Q: What does RPBE ΔSCF on r²SCAN+rVV10 geometries give for a surface Ru atom (bonded to 9 Ru, and to N and Si of the adsorbate; level with the adsorbate-free surface's top heavy atom) beside reacted trisilylamine (split into H6NSi3 (on Ru) and 3 × H (on Ru)) on pristine Ru(0001) (areal coverage of 0.99 per square nanometer) (remark: its lab check passed, but had no case like this; other products may be lower)?
A: The binding energy of the Ru 3d5/2 photoemission line (zero at the Fermi level, calibrated using one measured line) is 279.93 eV and the Ru 3d5/2 binding energy shift relative to the substrate peak is -0.06 eV.